We ran ωB97M-V//r2SCAN+rVV10 on HCOOH on clean Si(100)-p(2×2) with buckled dimers (coverage 0.85 per nm², reacted: split into CHO2 (on Si) and H (on Si), 1 O-H bond opened) (remark: the same calculation in r2SCAN+rVV10 missed its lab check; other products may be lower) and found that its reactive adsorption energy from the gas (negative if exothermic) is -2.82 eV.